DFT results

1. La3 N3 Ni2 P2 (space group I4/mmm): WC density of states within about 0.2 eV of the Fermi level 0.337 states/eV per atom
2. Co2Ag3Cu (space group P3m1), (11-20) surface, 4.0 Å film: DFT-HSE06 density of states within about 0.2 eV of the Fermi level 0.201 states/eV per atom, spin polarisation near the Fermi level -8.10 %, largest spin moment on one atom 2.251 μB
3. Ca6Pd2Ge (space group P-62m), (10-10) surface, 13.4 Å film: DFT-PBEsol work function 2.81 eV
4. Mg3 Se4 Sn1 (100) surface (space group I4̄2m), d_slab = 12.3 Å: DFT-HSE06 ionization energy 5.97 eV
5. YIr4Ga6, (001) film, about 9 Å thick (on the ordered crystal's own axes), with Ge for the outermost Ga: DFT-r2SCAN work function 5.02 eV
6. AuCuIn2Te4 (space group I-4): vdW-DF3-opt2 formation energy -0.17 eV/atom
7. Ir1 Ti1 V2 (110) surface (space group F4̄3m), d_slab = 4.3 Å: r²SCAN+D3(BJ)-ATM+SOC work function 4.42 eV
8. ruthenium dinitride (100) surface (space group Pnnm), d_slab = 4.1 Å: HSEsol+SOC calculated band gap 0.00 eV
9. CuGeAsTe (space group R3m), Sn substituting for As, 1 in 7: r²SCAN+SOC density of states within about 0.4 eV of the Fermi level 0.246 states/eV per atom
10. Bi4STe5 (space group P1), Cd substituting for Bi (site 4 of 4), 1 in 12: HSE06+D3(BJ) substitution energy 0.36 eV
11. H3 Mg1 Ni2 (110) surface (space group Cmce), d_slab = 8.0 Å: r²SCAN+rVV10 (remark: doubtful: it includes the strain energy of another functional's geometry) surface energy 1.29 J/m2
12. Bi1 Br1 Mn1 Se2, thin (001)-oriented layer, ~13 Å thick, outermost Bi replaced by In: DFT-PBEsol net magnetic moment 0.80 μB/atom
13. Co4 Ge3 Si1 V2 (space group Amm2): HISS (remark: doubtful: the cells may be in different spin or electronic states, so their differences needn't come from the stated change) density of states within about 0.4 eV of the Fermi level 0.210 states/eV per atom, spin polarisation near the Fermi level 27.77 %, largest spin moment on one atom 2.616 μB
14. Al2 As8 Ga3 In3 (space group Cm), Er replacing Al (ErAl) (site 1 of 2), substitution level 1/6: DFT-HSE06 calculated widest gap near the Fermi level 0.684 eV, calculated gap between filled and empty levels 0.684 eV, net spin moment of the cell 3 μB, largest spin moment on one atom 3.010 μB
15. Ir3 Zn1 (100) surface (space group Imm2), d_slab = 8.2 Å: PET-OMat-S (machine-learned potential) surface energy 2.38 J/m2
16. tantalum triselenide (space group P2₁/m), Sr replacing Ta (SrTa) (site 1 of 2), substitution level 1/12: rMS-RPBEl density of states within about 0.4 eV of the Fermi level 0.162 states/eV per atom
17. Cd2 Mg1 Se5 Zn2 (space group R3m): DFT-r2SCAN hole mass (harmonic mean over directions) 0.388 m_e
18. La3 O3 Se1 (space group R3̄), N replacing O (NO), N doping level: 4.17%: DFT-PBEsol net spin moment of the cell 1 μB, largest spin moment on one atom 0.009 μB
19. A15 Nb₃Ir, vanadium replacing Ir, substitution level 1/8: DFT-r2SCAN density of states within about 0.4 eV of the Fermi level 0.694 states/eV per atom
20. Ca2 Pd1 Pt1 (space group Fm3̄m): DFT-PBEsol density of states within about 0.2 eV of the Fermi level 0.245 states/eV per atom, mean Fermi velocity 5.363 10⁵ m/s
21. Ga4 Hg1 P4 Se1 (space group R3m): r²SCAN+SOC hole mass (harmonic mean over directions) 0.298 m_e
22. B3 In1 N4 (112̄0) surface (space group P3m1), d_slab = 4.1 Å: r²SCAN+SOC electron affinity 4.43 eV
23. O8 Sr6 Ti1 (space group Fm3̄m): DFT-HSE06 formation energy -2.92 eV/atom
24. Ga5 In1 Sb6 (space group P4̄m2), Hg replacing Ga (HgGa) (site 3 of 3), substitution level 1/10: DFT-PBEsol substitution energy 0.71 eV